ZrMo3Hf2Ta2C4N4 (C2/m) was studied in PBEsol (remark: doubtful: the cell and its end members may not have kept one structure), where its energy of mixing from Zr2HfTaC2N2 and Mo2HfTaC2N2 in the C2/m structure equals 0.312 meV/atom.